Calculated properties

Compound, Symmetry, System, Theory, Remark, Result
Mo (110) (Im-3m)/Cu2O (110) (Pn-3m) interface, -, -, r2SCAN+rVV10, -, interface dipole (ID) 0.78 eV
Fe2Ni2Ir, "C2/m, #12", -, r2SCAN, -, electric field gradient asymmetry η at the iron nucleus 0.24
LaInPO, "R-3m, #166", -, r2SCAN, -, polaron effective mass m*_p (electron) 2.6 m₀; hole polaron effective mass 2.7 m₀
Sr2AuN, "Cmcm, #63", hole carriers, r2SCAN with spin–orbit coupling, "The undoped crystal's own electrons and holes change the coefficient by 10 μV/K or more up to 10²⁰ per cm³ at 300 K, up to 10²⁰ at 600 K and up to 10²¹ at 900 K, and the second set's often at heavier doping and lower temperature too. Those values, of which some even have their sign reversed, hang on the gap, and on giving electrons and holes the same relaxation time. r2SCAN can close a real gap", thermopower S with 1e+20 carriers/cm³ at 600 K 7 μV K⁻¹
La2AuZnSi2, "P-6m2, #187", -, r2SCAN, -, elastic shear modulus 47.6 GPa; Young's modulus of elasticity 121 GPa; Poisson's ratio 0.27; B 84.8 GPa; A^U 0.22
Ag5AuTe6, "C2/m, #12", gold-197 Mössbauer spectra, r2SCAN+rVV10, -, electric quadrupole splitting at the gold nucleus -0.72 mm/s; electric field gradient V_zz at Au -6.83 ×10²¹ V/m²; electric field gradient asymmetry η at the gold nucleus 0.03
Ba2VN3, "Cmce, #64", "Si-for-vanadium substitution (Si(V)), defect formation energy minimized over growth conditions", r2SCAN with HSE06 band edges, -, E_form at the VBM (q = 0) 1.00 eV
Cr2O3 (0001) (R-3c)/Bi2Te3 (0001) (R-3m) heterojunction, -, -, r2SCAN+rVV10 with HSE06 band edges, -, valence band offset E_v(film) − E_v(substrate) -1.23 eV; conduction band offset E_c(film) − E_c(substrate) 3.22 eV
Ti2MoFe, P4/mmm, -, r2SCAN, -, bandwidth of the spin-wave dispersion 503 meV; minimum spin-wave velocity 13 km/s
NaAuBr4·2H2O, "Pnma, #62", gold-197 Mössbauer spectra, r2SCAN+rVV10, -, electric quadrupole splitting at the gold nucleus -0.23 mm/s; electric field gradient V_zz at Au -2.07 ×10²¹ V/m²; electric field gradient asymmetry η at the gold nucleus 0.40
CeThIr2P2, P-3m1, -, r2SCAN, -, electric field gradient asymmetry η at the thorium nucleus 0.06; electric field gradient V_zz at Ir 43.1 ×10²¹ V/m²; electric field gradient asymmetry η at the iridium nucleus 0.03
CoPt, "I41/amd, #141", -, r2SCAN with spin–orbit coupling, -, m_orb(Co) for M ∥ c 0.057 Bohr magnetons; m_orb(Pt) for M ∥ c 0.088 Bohr magnetons; orbital moment μ_L of Co with magnetisation parallel to [110] 0.084 Bohr magnetons; orbital moment μ_L of Pt with magnetisation parallel to [110] 0.097 Bohr magnetons
CsFe(SeO4)2, "P-3m1, #164", -, r2SCAN with spin–orbit coupling, -, orbital moment of Fe for a-axis magnetisation 0.014 Bohr magnetons; m_orb(Fe) for M ∥ [0.50 1 0.41] 0.014 Bohr magnetons
La2Co5Ga4, "Fmmm, #69", -, r2SCAN with spin–orbit coupling, -, magnetic anisotropy constant K 0.32 MJ/m³; MCA energy 0.076 meV per magnetic atom; μ₀H_K 3.6 T; magnetic hardness parameter √(K/(μ₀M_s²)) 2.81; theoretical maximum energy product 10 kJ/m³
ScNi on AlGaN2(000-1), -, -, r2SCAN with HSE06 band edges, this method failed its lab check, φ_Bn 0.93 eV
LaIrSe3, "Pnma, #62", -, r2SCAN, -, absolute value of eQV_zz/h at the iridium nucleus 177 MHz; frequency of the uppermost Ir NQR line 94.1 MHz